Simulation summary

crystal	space group	functional	formation energy [eV/atom]
Mg3HgZn4S8	P3m1	PET-MAD-S 1.6 (machine-learned potential)	-1.1
lanthanum platinum telluride (La2PtTe)	#166	HSE	-1.5
intermetallic MgNbCuNi	#216	LDA	-0.1
thortveitite-type dicalcium diarsenate	-	GGA-PBEsol	-2.1